| Formula | Functional | Remark | Thermochemical threshold Eth(0 K) [eV] |
|---|---|---|---|
| gas-phase ion-pair formation e⁻ + Nb(NtBu)H3 → Nb(NtBu)H2⁺ (rearranged) + H⁻ + e⁻ | r²SCAN-D4//ωB97X-D3(BJ) | not checked against measurements; a ground state's spin is unsure | 9.31 |
| gas-phase dissociative ionization e⁻ + GaH2(OiPr) → GaH2⁺ + OiPr + 2 e⁻ | ωB97M-V//ωB97X-D3(BJ) | not checked against measurements | 10.99 |
| gas-phase BBr₂⁺ production via e⁻ + BBr₂(SH) → BBr₂⁺ + SH + 2e⁻ | PBE0-D3(BJ)//ωB97X-D3(BJ) | not checked against measurements | 11.61 |
| gas-phase ion-pair formation e⁻ + GeF4(NHMe2) → GeF4⁻ + HNMe2⁺ + e⁻ | PBE0-D3(BJ)//ωB97X-D3(BJ) | not checked against measurements | 7.50 |
| gas-phase EI fragmentation pathway TiCl₃(NCO) + e⁻ → TiCl₂(NCO) + Cl⁺ + 2e⁻ | B2GP-PLYP-D3(BJ)//ωB97X-D3(BJ) | not checked against measurements | 16.94 |
| gas-phase dissociative ionization e⁻ + AlBr3(NHMe2) → AlBr3⁺ + HNMe2 + 2 e⁻ | ωB97M-V//ωB97X-D3(BJ) | not checked against measurements | 12.26 |
| the gas-phase dissociative electron attachment e⁻ + SbO2Br → SbO2 + Br⁻ | CCSD(T)//ωB97X-D3(BJ) | not checked against measurements | -1.10 |
| the gas-phase dissociative ionization e⁻ + As(vinyl)2 → As(vinyl)⁺ + C2H3 + 2 e⁻ | CCSD(T)//ωB97X-D3(BJ) | not checked against measurements | 11.34 |
| gas-phase electron-impact dissociative ionization e + MoCl₃ → MoCl₂⁺ + Cl + 2e | B2GP-PLYP-D3(BJ)//ωB97X-D3(BJ) | not checked against measurements | 12.55 |
| gas-phase DEA reaction ZrBr₂ + e⁻ → ZrBr⁻ + Br | PBE0-D3(BJ)//ωB97X-D3(BJ) | not checked against measurements | 3.63 |
| gas-phase dissociative ionization e⁻ + W(NtBu) → W + NtBu⁺ (rearranged) + 2 e⁻ | PBE0-D3(BJ)//ωB97X-D3(BJ) | not checked against measurements; a ground state's spin is unsure | 10.89 |
| gas-phase EI fragmentation pathway GaH₂Br + e⁻ → GaH₂ + Br⁺ + 2e⁻ | r²SCAN-D4//ωB97X-D3(BJ) | not checked against measurements | 15.79 |